First-principles data

SrPtGa2Ge (space group Imm2) / r²SCAN / real part of the dielectric function at 633 nm: 4.6 / imaginary dielectric function ε_2(633 nm): 22
MgCu2-type GdRu2 / r²SCAN / real part of the dielectric function at 633 nm: -16 / imaginary dielectric function ε_2(633 nm): 39
Sc2Ga2Sn (space group P4/mbm) / r²SCAN / real part of the dielectric function at 633 nm: 4.2 / imaginary dielectric function ε_2(633 nm): 26
Sr2Mg4SnGe3 (space group P-4m2) / r²SCAN / real part of the dielectric function at 633 nm: 14 / imaginary dielectric function ε_2(633 nm): 11
Sr3Ir4Al4 (space group I-43m) / r²SCAN / real part of the dielectric function at 633 nm: -4.3 / imaginary dielectric function ε_2(633 nm): 8.5
TbPtGe2 (space group Immm) / r²SCAN / real part of the dielectric function at 633 nm: 5.6 / imaginary dielectric function ε_2(633 nm): 20
ZrSnGe (space group Cmcm) / r²SCAN / real part of the dielectric function at 633 nm: 12 / imaginary dielectric function ε_2(633 nm): 30
D019 Ti3In / r²SCAN / real part of the dielectric function at 633 nm: -0.18 / imaginary dielectric function ε_2(633 nm): 21
Zr4InGaC2 (space group P-6m2) / r²SCAN / real part of the dielectric function at 633 nm: 3.5 / imaginary dielectric function ε_2(633 nm): 17
YAu7Al5 (space group Imm2) / r²SCAN / real part of the dielectric function at 633 nm: -14 / imaginary dielectric function ε_2(633 nm): 23
BaRhZn2 (space group R-3m) / r²SCAN / real part of the dielectric function at 633 nm: -6.1 / imaginary dielectric function ε_2(633 nm): 14
Ag6Al (space group C2/m) / r²SCAN / real part of the dielectric function at 633 nm: -18 / imaginary dielectric function ε_2(633 nm): 3.6
Sc2MgN (space group Cmcm) / r²SCAN / real part of the dielectric function at 633 nm: -2.4 / imaginary dielectric function ε_2(633 nm): 14
Ca3Mg2In (space group Cmmm) / r²SCAN / real part of the dielectric function at 633 nm: -5.5 / imaginary dielectric function ε_2(633 nm): 15
SrAuIn4 (space group Pmma) / r²SCAN / real part of the dielectric function at 633 nm: -13 / imaginary dielectric function ε_2(633 nm): 26
BaPd2SnBi (space group P21/m) / r2SCAN+rVV10 / real part of the dielectric function at 633 nm: -6.8 / imaginary dielectric function ε_2(633 nm): 14
La2MgZr (space group P4/mmm) / r²SCAN / real part of the dielectric function at 633 nm: -16 / imaginary dielectric function ε_2(633 nm): 21
Zr2Ni2In (space group P42/mnm) / r²SCAN / real part of the dielectric function at 633 nm: 5.0 / imaginary dielectric function ε_2(633 nm): 25
Hf3Al3N (space group Fd-3m) / r²SCAN / real part of the dielectric function at 633 nm: 3.9 / imaginary dielectric function ε_2(633 nm): 15
PtCu5Al2 (space group Pbam) / r²SCAN / real part of the dielectric function at 633 nm: -8.1 / imaginary dielectric function ε_2(633 nm): 8.6
NiPdBi2 (space group P-3m1) / r²SCAN / real part of the dielectric function at 633 nm: -9.0 / imaginary dielectric function ε_2(633 nm): 19
Ta2MoPd (space group P4/mmm) / r²SCAN / real part of the dielectric function at 633 nm: 8.6 / imaginary dielectric function ε_2(633 nm): 25
Sc4InAlN2 (space group P-6m2) / r²SCAN / real part of the dielectric function at 633 nm: 3.2 / imaginary dielectric function ε_2(633 nm): 13
LaYRu (space group P21/c) / r²SCAN / real part of the dielectric function at 633 nm: 3.6 / imaginary dielectric function ε_2(633 nm): 19